First-principles data

Ti on W sites at the (211) twin boundary in C11b WSi2, one solute atom per 0.85 nm² | RPBE (remark: not checked against measurements) | segregation energy at the most stable site, relative to a substitutional site in bulk WSi2 (negative = favorable segregation): -0.36 eV
Si substituting for W at the coincidence interface of tetragonal WSi2(110) with Si-terminated 3C-SiC(111), substituting on the most compressed W site, one antisite atom per 0.71 nm², matched at 4:9 surface cells, rotated by 0.2°, SiC strained by -1.7% and -2.5% | r2SCAN (remark: not checked against measurements; an idealized interface, with no sites tried inside the SiC) | solute segregation energy, referenced to a substitutional site in bulk WSi2 (negative values favour segregation): -2.40 eV
Sb_Si substitutional defect at the coincidence-site interface of tetragonal-phase WSi2(110) and Ti-terminated TiN(111), one solute atom per 0.71 nm², matched at 4:9 surface cells, rotated by 0.2°, TiN strained by 1.2% and 0.4% | PBEsol (remark: not checked against measurements; an idealized interface, with no sites tried inside the TiN) | segregation energy at the most stable site, relative to a substitutional site in bulk WSi2 (negative = favorable segregation): -0.81 eV